Computed values

compound; system; theory; remark; result
GaN in the wurtzite structure; (0001) thin film under +3% biaxial strain; GGA-PBEsol; the same calculation in r2SCAN+rVV10 missed its lab check; "optical permittivity perpendicular to c 6.19; optical permittivity along c 6.15"
a-SiOCN containing 11 at.% H (Si40O40N18C10H14 cell); one Ar atom, at the limiting constriction of one cell, ringed by 8 Si, 1 C, 2 N and 5 O atoms, centre 2.12 Å from the nearest atom of the unperturbed matrix, nearest contact Ar–H at 2.34 Å; transition-state theory on r²SCAN+rVV10; "not checked against measurements; the glass is a bond-switching model; uncertain by an order of magnitude or more; a real film may be far more permeable"; "log10 of the permeability in mol/(m s Pa) (that cell's, dilute gas, 200 °C) -19.4; log10 of the permeability in mol/(m s Pa) (that cell's, dilute gas, 400 °C) -17.8"